First-principles data

compound & symmetry & case & functional & remark & result \\
\hline
m-hafnium oxide & - & Cu–Mg complex (Cu$_\text{i}$–Mg$_\text{Hf}$), charge +2, spin 1/2, about C1 symmetry, nucleus: Mg with 7 O at 2.02 to 2.44 Å and 1 Cu at 2.49 Å, part of the defect, 2.15 Å from the atom with the most spin & HSE06 & - & e²qQ/h for ²⁵Mg 5.92 MHz; η$_{Q}$ 0.59; local spin population from Voronoi analysis -0.003 electrons; site-projected net spin of s character (PAW sphere) -0.001 electrons; p contribution to the site's PAW-sphere spin magnetisation -0.001 electrons \\
MgO (magnesium oxide) & - & Fe replacing Mg, charge 0, spin 2, about C2h symmetry, nucleus: Mg with 6 O at 2.06 to 2.11 Å, 4.21 Å from the atom with the most spin, mean of 4 alike & r²SCAN on HSE06 geometries & - & e²qQ/h for ²⁵Mg -1.29 MHz; local spin population from Voronoi analysis 0.004 electrons \\
4H-SiC & P63mc & B on C's site next to Mg on Si's site, 4H polytype, charge -2, spin 1/2, on the quasi-cubic site of C and the quasi-cubic site of Si, about C3v symmetry, nucleus: Mg with 3 C at 2.07 Å and 1 B at 2.21 Å, part of the defect, 2.21 Å from the atom with the most spin & PBEsol on HSE06 geometries & - & e²qQ/h for ²⁵Mg 14.8 MHz; local spin population from Voronoi analysis 0.100 electrons \\
BN & F-43m & Mg on B's site next to interstitial H, charge +1, spin 1/2, about Cs symmetry, nucleus: Mg with 4 N at 1.83 to 1.86 Å, part of the defect, 1.86 Å from the atom with the most spin & r²SCAN on HSE06 geometries & probably depends on the cell's size & e²qQ/h for ²⁵Mg -10.8 MHz; local spin population from Voronoi analysis 0.017 electrons \\
β-gallium oxide & C2/m & Mg–F complex (Mg$_\text{Ga}$–F$_\text{O}$), charge +1, spin 1/2, on the O site with 3 Ga at a mean 1.91 Å and the Ga site with 6 O at a mean 2.00 Å, about C1 symmetry, nucleus: Mg with 5 O at 1.96 to 2.13 Å and 1 F at 2.11 Å, part of the defect, 2.13 Å from the atom with the most spin & HSE06 & - & e²qQ/h for ²⁵Mg -10.8 MHz; η$_{Q}$ 0.68; local spin population from Voronoi analysis -0.004 electrons; site-projected net spin of s character (PAW sphere) -0.001 electrons; p contribution to the site's PAW-sphere spin magnetisation -0.001 electrons \\